Calculated properties

| crystal | system | theory | remark | result |
|---|---|---|---|---|
| dimerized Si(100) (2×1) precovered with one H per dimer atom and loaded with an additional 2.5 HCl per nm² | recoil ejection of H from the surface, kick along the outward normal to the H atom, which has 1 H-Si bond to the surface and lies 0.32 Å below the highest atom, 1.18 nm² cell at 0 K | r2SCAN+rVV10 on r2SCAN geometries | the same calculation in r2SCAN missed its lab check on differences between elements' cohesive energies | energy to remove a neutral H atom to infinity without relaxation 3.73 eV |
| monolayer of WS2 | recoil ejection of S from the surface, kick 25° from the outward normal at a random open azimuth to the S atom, which has 3 S-W bonds to the surface and is outermost, 1.39 nm² cell at 0 K | HSE06 on r2SCAN geometries | not checked against measurements | energy to remove a neutral S atom to infinity without relaxation 6.37 eV |